Relaxed structures from a DFT study of As on Si's site next to Mg on Si's site in SiC (P63mc); 4H polytype, on the quasi-cubic site of Si and the quasi-cubic site of Si

They can include metastable forms, forms that only their symmetry keeps from distorting, and reference structures, such as a clean host or a free molecule. Many lattices were held, and may come from another functional. Learned potentials proposed many of the starting structures, and made any amorphous part.

A supercell with the defect (1 As, 80 C, 1 Mg and 78 Si atoms, net moment 1 μB), relaxed in HSE06:
160
Lattice="-6.1558 10.6622 0 7.6948 -2.6655 -10.0772 -12.3116 -5.3311 0" pbc="T T T"
Si -6.16 -5.317 -10.074
Si 7.694 -2.666 -10.076
Si 4.616 -2.619 -10.06
Si -9.225 -0.008 -10.075
Si -6.179 -0.03 -10.073
Si -3.054 -0.018 -10.076
Si 0.004 -0.004 -10.076
Si 0.038 5.311 -10.058
C -6.156 -5.327 -8.185
C -3.08 -5.332 -8.188
C -7.695 -2.666 -8.187
C -4.617 -2.664 -8.19
C -1.537 -2.666 -8.191
C 1.542 -2.664 -8.19
C 4.617 -2.66 -8.178
C -9.231 0 -8.187
C -6.156 -0.001 -8.188
C -3.076 0.002 -8.188
C 0.004 0.002 -8.185
C 3.077 0.001 -8.189
C -10.772 2.666 -8.187
C -7.694 2.667 -8.192
C -4.612 2.67 -8.159
C -1.535 2.668 -8.186
C 1.539 2.668 -8.188
C -6.15 5.333 -8.195
C 0.004 5.329 -8.176
C -3.059 5.341 -8.013
Si -4.618 -6.219 -7.558
Si -6.155 -3.552 -7.557
Si -3.077 -3.553 -7.561
Si 0.008 -3.552 -7.563
Si -7.698 -0.891 -7.555
Si -4.615 -0.891 -7.558
Si -1.532 -0.891 -7.561
Si 1.539 -0.894 -7.559
Si 4.614 -0.885 -7.555
Si -9.236 1.777 -7.557
Si -6.169 1.771 -7.551
Si 0 1.777 -7.556
Si 3.074 1.775 -7.56
Si -7.688 4.449 -7.564
Si 1.54 4.442 -7.551
Si -0.002 7.108 -7.555
Si -3.055 1.773 -7.548
Si -4.596 4.48 -7.533
Si -1.549 4.45 -7.53
Si -3.079 7.099 -7.535
C -7.698 -6.217 -5.663
C -9.239 -3.555 -5.668
C -6.155 -3.552 -5.662
C -3.079 -3.553 -5.667
C -10.768 -0.888 -5.657
C -7.694 -0.888 -5.665
C -4.617 -0.887 -5.666
C -1.54 -0.888 -5.667
C 1.535 -0.888 -5.661
C -12.313 1.776 -5.658
C -9.233 1.777 -5.663
C -6.156 1.78 -5.669
C -3.078 1.785 -5.662
C -0.001 1.776 -5.66
C -10.774 4.442 -5.664
C -7.693 4.442 -5.672
C -6.151 7.106 -5.666
C -4.631 4.435 -5.641
C -1.519 4.433 -5.632
C -3.079 7.129 -5.635
Si -1.532 -2.669 -5.054
Si -3.078 0.006 -5.051
Si -9.228 5.33 -5.051
Si -6.159 -5.331 -5.049
Si -7.7 -2.666 -5.049
Si -4.615 -2.662 -5.035
Si -12.306 -0.002 -5.029
Si -9.23 0.001 -5.037
Si -6.154 0.005 -5.045
Si 0 0.001 -5.041
Si 3.073 0 -5.045
Si -13.853 2.67 -5.035
Si -10.772 2.666 -5.042
Si -7.694 2.67 -5.041
Si -4.62 2.668 -5.032
Si -1.532 2.668 -5.029
Si 1.538 2.665 -5.039
Si -6.157 5.33 -5.035
Si -3.073 5.334 -5.05
Si -4.615 8.001 -5.033
C -9.239 -5.333 -3.152
C -7.705 -2.669 -3.171
C -6.155 0.012 -3.17
C -3.078 0.013 -3.168
C -7.693 2.667 -3.154
C -12.32 5.325 -3.161
C -9.222 5.326 -3.17
C -3.078 5.33 -3.15
C -7.684 7.99 -3.169
C -10.777 -2.667 -3.15
C -4.622 -2.666 -3.135
C -12.307 0.002 -3.14
C -9.231 0 -3.147
C -0.003 -0.002 -3.148
C -13.85 2.663 -3.145
C -10.768 2.665 -3.149
C -4.617 2.664 -3.146
C -1.54 2.664 -3.142
C -6.156 5.332 -3.146
C -4.618 7.997 -3.143
Si -7.699 -4.437 -2.553
Si -3.058 -1.764 -2.567
Si -10.777 -4.442 -2.523
Si -12.313 -1.777 -2.518
Si -9.237 -1.778 -2.52
Si -6.183 -1.755 -2.516
Si -13.852 0.883 -2.522
Si -10.768 0.887 -2.518
Si -7.689 0.892 -2.517
Si -4.62 0.888 -2.525
Si -1.539 0.891 -2.521
Si -12.311 3.546 -2.542
Si -15.389 3.552 -2.523
Si -9.226 3.555 -2.519
Si -6.155 3.555 -2.52
Si -3.079 3.555 -2.52
Si -10.766 6.195 -2.54
Si -7.694 6.219 -2.528
Si -4.615 6.218 -2.521
Si -6.154 8.884 -2.522
C -6.31 -1.675 -0.702
C -2.841 -1.638 -0.715
C -10.736 6.055 -0.708
C -10.774 -4.441 -0.625
C -12.318 -1.775 -0.622
C -9.268 -1.782 -0.624
C -13.856 0.876 -0.623
C -10.775 0.885 -0.623
C -7.704 0.915 -0.622
C -4.622 0.893 -0.627
C -1.525 0.909 -0.623
C -12.328 3.499 -0.63
C -9.215 3.533 -0.621
C -15.384 3.553 -0.624
C -6.155 3.556 -0.623
C -3.083 3.554 -0.622
C -13.872 6.234 -0.642
C -7.696 6.215 -0.627
C -4.616 6.218 -0.622
C -6.132 8.886 -0.624
Si -10.788 -2.664 0
Si -7.701 -2.619 -0.013
Si -12.314 -0.002 -0.002
Si -9.231 0 -0.006
Si -6.18 -0.001 -0.014
Si -4.622 2.665 -0.002
Si -15.407 5.324 0
As -12.296 5.318 -0.015
Si -9.225 5.3 -0.004
Si -6.156 5.327 -0.002
Si -3.083 5.323 0
Mg -10.788 8.013 -0.012
